DFT results

1. tetragonal V₂ZrCo₃ (P4/mmm): MACE-MPA-0 (machine-learned potential) formation energy from the elements -0.13 eV atom⁻¹